Computed values

Within DFT-PBEsol, a monoclinic Rh<sub>4</sub>NiZn(010) slab (C2/m, no. 12) (3.9 Å film) is found to have a surface energy γ of 2.79 J/m2.